Simulation summary

Q: What does r2SCAN+rVV10 give for hexafluorobutadiene adsorbed on bare θ-TaN(0001), ending in Ta (molecularly adsorbed at 1.12 per nm²) (remark: the surface is metastable, as it has a lower form; at best metastable, as a reacted form is lower in r2SCAN+rVV10)?
A: The shortest nonbonded distance from adsorbate F to surface Ta is 3.27 Å.